First-principles data

We ran r²SCAN on cubic Hf1 Mn4 Mo1 (space group #216) and found that its magnetic moment is 0.00 μB per atom.

When orthorhombic Mg1 S6 Sc2 Ta1 (space group #22) is calculated with r2SCAN+rVV10, the magnetic moment is 0.00 μB per atom.

We ran HSE06 on mcconnellite (cuprous chromite) and found that its magnetic moment is 0.00 μB per atom.

We ran r²SCAN on hexagonal Co1 Hf2 P4 Sr1 (space group #186) and found that its magnetic moment is 0.00 μB per atom.

We ran r²SCAN on orthorhombic Ni1 Si2 V1 (space group #71) and found that its magnetic moment is 0.00 μB per atom.

When rhombohedral Cr1 I1 Te1 (space group #160) is calculated with r2SCAN+rVV10, the magnetic moment is 0.00 μB per atom.

When hexagonal Bi5 Sc1 Sn3 (space group #187) is calculated with r2SCAN+rVV10, the magnetic moment is 0.00 μB per atom.

When tetragonal O5 Pd2 Si1 Zn1 (space group #122) is calculated with r²SCAN, the magnetic moment is 0.00 μB per atom.